DFT results

We ran DFT (PBEsol) on Ga3InSb3As (space group P3m1, no. 156) and found that its formation energy is -0.10 eV per atom.
We ran SevenNet-0 (machine-learned potential) on RuSbBr6 (space group P-31m, no. 162) (remark: doubtful: it includes the strain energy of another functional's geometry) and found that its formation energy is -0.54 eV per atom.
When SnBiSbTe4 (space group R3m) is calculated with DFT (LDA), the formation energy is -0.07 eV per atom.
We ran DFT (PBE) on a sheet of SMoO6 and found that its formation energy is -1.04 eV per atom.
We ran SevenNet-l3i5 (machine-learned potential) on VSeS (space group P-6m2, no. 187) (remark: doubtful: it includes the strain energy of another functional's geometry) and found that its formation energy is -0.76 eV per atom.
When In2Ba3O6 (space group I4/mmm, no. 139) is calculated with DFT (PBE) (remark: doubtful: it includes the strain energy of another functional's geometry), the formation energy is -2.16 eV per atom.
We ran MACE-MPA-0 (machine-learned potential) on Al12Nb (space group Im-3, no. 204) and found that its formation energy is -0.11 eV per atom.
When CoPtSTe (space group R3m, no. 160) is calculated with vdW-DF-cx (remark: doubtful: it includes the strain energy of another functional's geometry), the formation energy is -0.04 eV per atom.